DFT results

According to r²SCAN+D3(BJ), a nanosheet of monoclinic Mo2S2SeTe [#6] (3 layers) (remark: doubtful: the gap is so narrow that the bands may be inverted) has a mean electron mass of 0.57 m_e.
According to HSE, orthorhombic AuPtCa2(010) [#38] (7.8 Å film) (remark: doubtful: it includes the strain energy of another functional's geometry) has a surface energy of 0.86 J/m2.